formula; space group; case; theory; remark; classical electron trapping barrier from configuration-coordinate potential energy curves, defect charge 0 before capture [eV]
HfO2 (hafnium(IV) oxide); Pca21, #29; carbon-for-oxygen substitution (CO), O site in a shell of 3 Hf, mean radius 2.10 Å, charge states 0 and -1 with net moments of 0 μB and 1 μB respectively, the -1 state being metastable; DFT (r2SCAN); "a lower electronic state was found; one vibration describes it poorly; from an extrapolated curve; such barriers missed their lab check, and real ones can be far lower"; 0.03